First-principles data

crystal; symmetry; case; theory; remark; photon energy at α = 1 × 10⁴ cm⁻¹ [eV]
SbSeI; C2/m; gap: own, wavelength: 589, thickness: 500; r2SCAN+D4 with independent particles and r2SCAN+D4's gap, where absorption reaches 1 per μm; by direct transitions alone, 0.29 eV above the indirect gap; 1.71
SbS2; C2/m, No. 12; gap: HSE06, wavelength: 589, thickness: 500; r2SCAN+rVV10 with independent particles and HSE06's gap, where absorption reaches 1 per μm; by direct transitions alone, 0.68 eV above the indirect gap; 2.47